Computed values

When tricarbonyl(trimethylenemethane)ruthenium adsorbed on a full inhibitor layer of butyltrihydroxysilane (bound by Si(nBu)(OH)3 → SiC4H11O3* + ½ H2; 5.1 per nm²), less one molecule per cell, on bare ruthenium(0001) (1.57 nm² cell, gas at 10 Pa) is calculated with transition-state theory on rev-vdW-DF2//r2SCAN+rVV10 (remark: not checked against measurements; the reference layer relaxed to a lower form; with estimated vibrations), the log10 of the equilibrium fractional coverage by the intact molecule at 250 °C, ignoring reactions is -10.1.